DFT results

DFT (r2SCAN) gives tetragonal CaSO₄ in I4₁/amd a net spin moment of 0.0 μB/atom.
DFT (r2SCAN) predicts that CaZn2 in Imma has a plasma energy ħω_p (r2SCAN) of 4.68 eV, a line resistivity at 8 nm linewidth and 300 K (square cross-section, r2SCAN) of 35.7 μΩ·cm, a phonon contribution to the resistivity at 77 K (Ziman formula, r2SCAN meta-GGA) of 3.88 μΩ·cm, a r2SCAN relative temperature coefficient of the electron-phonon resistivity, d(ln ρ)/dT, at room temperature of 0.35 % per K, a Drude relaxation time at room temperature (r2SCAN) of 10.6 fs and a ratio of the resistivity along the least conductive direction to that along the most conductive of 1.42.
r²SCAN+rVV10 predicts that monoclinic CsBi₅Te₈ in C2/m has a net spin moment of 0.0 μB/atom.
DFT (r2SCAN) gives MgIn2Sn2 in C2/m a solar absorptance α_s (flat surface) of 15 %, a quasi-static Q_LSPR (−ε_1/ε_2) at 532 nm of 1.89, an optical reflectivity at a wavelength of 532 nm of 86 % and a T_vis (daylight, 10 nm thick film) of 11 %.
hybrid DFT (HSE06) predicts that tetragonal Li₈N₂Te in I4₁md has a heat of formation of -0.6 eV per atom.
optB86b-vdW predicts that Ge2Sb2Se3S2 in P-3m1 has a cell volume per atom of 24 Å3/atom.
DFT (r2SCAN) gives tetragonal LiAl₂ in I4/mmm a heat of formation of -0.1 eV per atom.
r²SCAN+rVV10 predicts that monoclinic CsLiHfZrS₅ in Cm has a density ρ of 3.78 g/cm³, a ΔE vs. competing phases of 17 meV atom⁻¹ and an E_coh of 5.14 eV per atom.
r²SCAN+rVV10 predicts that trigonal In₂AsSeI in P3m1 has a net spin moment of 0.0 μB/atom.
DFT (r2SCAN) gives monoclinic LiSb₃O₈ in P2₁/c a calculated lowest direct bandgap of 1.97 eV.
DFT-PBEsol predicts that hexagonal CaPd₂Zn₃ in P6/mmm has a cell volume per atom of 17 Å3/atom.
DFT (r2SCAN) predicts that monoclinic Li₂Se₂O₅ in C2 has a net spin moment of 0.0 μB/atom.
DFT (r2SCAN) predicts that hexagonal Re₂PtC in P-6m2 has a cell volume per atom of 13 Å3/atom.
r²SCAN+rVV10 predicts that tetragonal LiBa₂Bi₃ in I4mm has a heat of formation of -0.9 eV per atom.
DFT (r2SCAN) gives tetragonal Hf₂GaSbPo₂ in P-4m2 a calculated electronic band gap of 0.0 eV.
DFT (r2SCAN) gives Ag3PbSI3 in R3m a net spin moment of 0.0 μB/atom.
r²SCAN, quasi-harmonic to first order predicts that orthorhombic CaAgSb in Pnma has an average linear CTE at room temperature (r2SCAN) of 19.4 ppm/K, an average Grüneisen parameter at room temperature (r2SCAN) of 1.99 and an α_V B_T (300 K, r²SCAN) of 3.19 MPa/K.
r²SCAN+rVV10 gives Sr2SnI6 in R-3m a heat of formation of -1.5 eV per atom.
r²SCAN+rVV10 gives orthorhombic Rb₃BiO₄ in Pmn2₁ a heat of formation of -1.4 eV per atom.
hybrid DFT (HSE06) predicts that Tl3VO4 in I-43m has a calculated lowest direct bandgap of 3.43 eV.
DFT-PBEsol gives monoclinic CaTiOF₄ in Cc a density ρ of 3.04 g/cm³.
r²SCAN+rVV10 gives monoclinic Sr₃In₂As₄ in C2/c a net spin moment of 0.0 μB/atom.
DFT (r2SCAN) predicts that orthorhombic CaPbBr₄ in P2₁2₁2 has an electron effective mass of 1.34 mₑ.
r²SCAN, from the Fermi surface predicts that L12 YIn₃ has an average plasma frequency of 6.41 eV.